Computed values

r²SCAN predicts that Gd3MgAlS7 [#173] has an avg. Bader charge (Gd) of 1.97 e, an avg. Bader charge (Mg) of 1.69 e, an avg. Bader charge (Al) of 2.36 e and an avg. Bader charge (S) of -1.42 e.
r²SCAN gives Ba2Au7Ge [#115] an avg. Bader charge (Ba) of 1.42 e, an avg. Bader charge (Au) of -0.43 e and an avg. Bader charge (Ge) of 0.14 e.
HSE predicts that Ca2PbCoCl8 [#10] has a theoretical E_g of 3.9 eV.
r²SCAN gives Li3Si9B36C [#160] a product of resistivity and electron mean free path along the least favourable axis of 41.0 ×10⁻¹⁶ Ω m².